{"compound": "Heusler FeCo2In", "space_group": "Fm-3m", "system": "+1% uniaxial strain along [111]", "method": "PBEsol", "mean Fermi velocity ⟨v_F⟩ [10⁵ m/s]": 5.587, "maximum local spin moment [μB]": 2.796, "strain energy [meV per atom]": 0.910, "tension-positive uniaxial stress [GPa]": 2.304}
{"compound": "Ag1 Au1 Sn1", "space_group": "R3m", "method": "r²SCAN", "remark": "doubtful", "mean Fermi velocity ⟨v_F⟩ [10⁵ m/s]": 9.438}
{"compound": "Fe2Co", "space_group": "I4/mmm", "method": "PBEsol", "remark": "not the ground state", "mean Fermi velocity ⟨v_F⟩ [10⁵ m/s]": 2.401, "maximum local spin moment [μB]": 1.836}
{"compound": "Co1 Pd1", "space_group": "Pm-3m", "system": "on the lattice of CoFe", "method": "PBEsol", "remark": "doubtful", "mean Fermi velocity ⟨v_F⟩ [10⁵ m/s]": 2.691, "spin polarisation of the electronic states near the Fermi level [%]": -76.99}